Simulation summary

* HfZr2O6 (space group Pbca): r²SCAN net magnetic moment μ 0.00 Bohr magnetons per atom
* Zr$_2$N (space group I4$_1$/amd, tetragonal): r²SCAN+rVV10 net magnetic moment μ 0.00 Bohr magnetons per atom
* InGaSbAs (space group P3m1, trigonal): r²SCAN+rVV10 net magnetic moment μ 0.00 Bohr magnetons per atom
* LaAs (lanthanum arsenide) (space group Pm-3m, cubic): r²SCAN+rVV10 net magnetic moment μ 0.00 Bohr magnetons per atom
* HgZnBe2Te4 (space group I-4): r²SCAN+rVV10 net magnetic moment μ 0.00 Bohr magnetons per atom
* Ti2Mo2Ru (space group I4/mmm): r²SCAN net magnetic moment μ 0.00 Bohr magnetons per atom
* Pd7Al12 (space group P3m1): r²SCAN net magnetic moment μ 0.00 Bohr magnetons per atom
* TlCd$_2$O$_2$(BO$_3$) (space group Pbam, orthorhombic): r²SCAN net magnetic moment μ 0.00 Bohr magnetons per atom
* arsenolite (tetraarsenic hexoxide): r²SCAN net magnetic moment μ 0.00 Bohr magnetons per atom
* Ni$_6$GaSi (space group P4/mmm, tetragonal): r²SCAN net magnetic moment μ 0.16 Bohr magnetons per atom
* MgAs4 (space group P41212): r²SCAN+rVV10 net magnetic moment μ 0.00 Bohr magnetons per atom
* InWO$_4$ (space group P2/c, monoclinic): r²SCAN+U net magnetic moment μ 0.00 Bohr magnetons per atom
* Ag3PSe4 (space group Pmn21): HSE06 net magnetic moment μ 0.00 Bohr magnetons per atom
* NaTl (sodium thallide) (space group P4/mmm, tetragonal): r²SCAN net magnetic moment μ 0.00 Bohr magnetons per atom
* Li$_2$AcInSe$_4$ (space group Ama2, orthorhombic): r²SCAN net magnetic moment μ 0.00 Bohr magnetons per atom
* K2Ba2(O2)3 (space group I213): r²SCAN net magnetic moment μ 0.00 Bohr magnetons per atom